Computed values

Al2MgMn (P4/nmm) by DFT-r2SCAN → shear modulus 40 GPa, Young's modulus 103 GPa
I7Sc6TaTe7 (P-3) by r2SCAN+D4 → shear modulus 12 GPa, Young's modulus 30 GPa
Mg2O8Te3 (C2/c) by DFT-r2SCAN → shear modulus 35 GPa, Young's modulus 86 GPa
ordered Ba0.75Sr0.25O2 (C2/m) by r2SCAN+rVV10 → shear modulus 43 GPa, Young's modulus 111 GPa
Cr2O7Ti2 (P-1) by r2SCAN+U → shear modulus 102 GPa, Young's modulus 263 GPa
As3BaKMgMn2 (P4/nmm) by r2SCAN+rVV10 → shear modulus 25 GPa, Young's modulus 62 GPa
Ru7Nb3O20 (P2/c) by DFT-r2SCAN → shear modulus 80 GPa, Young's modulus 215 GPa
N7OY8 (Fm-3m) by DFT-r2SCAN → shear modulus 126 GPa, Young's modulus 304 GPa
Ir2Os (Immm) by DFT-r2SCAN → shear modulus 267 GPa, Young's modulus 653 GPa
As4B3Ba2Mg2N3Zn2 (P321) by DFT-r2SCAN → shear modulus 41 GPa, Young's modulus 97 GPa
As2O6Pb (P-31m) by DFT-r2SCAN → shear modulus 62 GPa, Young's modulus 160 GPa
BHf2O8P (I-4) by DFT-r2SCAN → shear modulus 122 GPa, Young's modulus 319 GPa
Ga3Tb (Pm-3m) by DFT-r2SCAN → shear modulus 41.1 GPa, Young's modulus 104 GPa
Cd7CuGdSe8Te8Zn7 (Cm) by r2SCAN+rVV10 → shear modulus 19 GPa, Young's modulus 51 GPa
CoFe4Te4 (I4) by DFT-r2SCAN → shear modulus 24 GPa, Young's modulus 62 GPa
O6V2Zn (C2/m) by DFT-r2SCAN → shear modulus 31 GPa, Young's modulus 70 GPa
C8Ta4Y4Zr3 (C2/m) by DFT-r2SCAN → shear modulus 91 GPa, Young's modulus 224 GPa
F2N2Y3 (R-3m) by r2SCAN+rVV10 → shear modulus 84 GPa, Young's modulus 209 GPa
C7Ti3W4 (P6_3/mmc) by DFT-r2SCAN → shear modulus 253 GPa, Young's modulus 609 GPa
Tl2Bi3Te5 (R-3m) by DFT-r2SCAN → shear modulus 6 GPa, Young's modulus 18 GPa
Bi3S6Sb (Pmc2_1) by r2SCAN+rVV10 → shear modulus 17 GPa, Young's modulus 43 GPa
Re2Au7Al2Si2 (I4/mmm) by DFT-r2SCAN → shear modulus 62 GPa, Young's modulus 166 GPa
B2CaO4-I by r2SCAN+rVV10 → shear modulus 43 GPa, Young's modulus 111 GPa
MgO4Rb2Sn (I-4) by DFT-r2SCAN → shear modulus 21 GPa, Young's modulus 56 GPa
Al2InO6Sc (P2_1/m) by DFT-r2SCAN → shear modulus 123 GPa, Young's modulus 312 GPa
Hf5InLa3S10Se3 (C2/m) by DFT-r2SCAN → shear modulus 21 GPa, Young's modulus 56 GPa
GaRbTe2 (I-42d) by r2SCAN+rVV10 → shear modulus 10 GPa, Young's modulus 27 GPa
Cd4Mg11Te16Tl2 (Cm) by DFT-r2SCAN → shear modulus 13 GPa, Young's modulus 34 GPa
MnCoSi2 (P21) by DFT-r2SCAN → shear modulus 113 GPa, Young's modulus 288 GPa
NaCuHfSe3 (P21/m) by DFT-r2SCAN → shear modulus 18 GPa, Young's modulus 47 GPa
Mg2CdZn2S5 (Pm) by DFT-r2SCAN → shear modulus 25 GPa, Young's modulus 66 GPa
Tl4Sr3O5 (C2/m) by DFT-r2SCAN → shear modulus 17 GPa, Young's modulus 42 GPa